First-principles data

According to AM05, HgCdS2 (P-4m2) has a volume per atom of 25.0 Å³ per atom.

As measured, unstrained AlN (wurtzite, P63mc) has a band gap of 6.02 eV (298 K). At the GW (G0W0 from PBE) level, wurtzite AlN (P63mc) (-4.5% [11-20] uniaxial strain, lateral dimensions fixed) shows a theoretical bandgap energy of 6.07 eV.

At the DFT-LDA level, Cs2LiLuCl6 (R-3m) shows a heat of formation of -2.34 eV/atom.

At the DFT (r2SCAN) level, PtNiSi2 (Pmc21) (-2.25% biaxial strain in the (001) plane) shows a Fermi-level density of states of 0.220 states/eV per atom, a strain energy of 14.16 meV per atom and a ⟨σ_∥⟩ (tension positive) of -7.374 GPa.